At the DFT-HSE06 level, an H interstitial near the HfO$_{2}$/GaN(0001) interface (depth 0.1 Å in GaN from interface 2 (N-polar (000-1) GaN/HfO$_{2}$), q = +1: bonded to 1 N, q = -1: bonded to 3 Hf) (remark: one site in one model; one charge is only metastable; the H stays a proton, with its electrons on the stack's own atoms; this method missed its lab check; includes rebonding) shows an ε$_{vert}$(0→+1) − E$_{VBM}$(GaN) of 2.25 eV, a Franck-Condon relaxation energy in charge state +1 after the vertical transition from 0 of 1.58 eV and a ΔQ (+1/0) of 15.4 amu^½ Å. At the DFT-HSE06 level, a Ga-site vacancy close to the Al$_{2}$SiO$_{5}$/GaN(0001) interface (depth 6.1 Å in GaN, interface 1 = Ga-polar (0001) GaN meeting Al$_{2}$SiO$_{5}$, 4 N nearest neighbours) (remark: one site in one model; the defect moves or rebonds away from this site; not converged with the cell's size; an unsure charge correction; this method missed its lab check; includes rebonding) shows an ε$_{vert}$(+4→+3) − E$_{VBM}$(GaN) of 1.40 eV, a Franck-Condon relaxation energy in charge state +3 after the vertical transition from +4 of 1.08 eV, an ε$_{vert}$(+3→+4) − E$_{VBM}$(GaN) of -0.47 eV, a Franck-Condon relaxation energy in charge state +4 after the vertical transition from +3 of 0.79 eV and a ΔQ (+4/+3) of 7.0 amu^½ Å.